Simulation summary

[PBEsol on HSE06 geometries] m-zirconia, Pt_Zr center, charge -3, spin 1/2, about C1 symmetry, nucleus: Zr with 7 O at 2.08 to 2.31 Å and 1 Pt at 2.79 Å, 2.79 Å from the atom with the most spin (remark: not checked against measurements; this charge is never the stable one): ⁹¹Zr nuclear quadrupole coupling constant (NQCC) = 16.5 MHz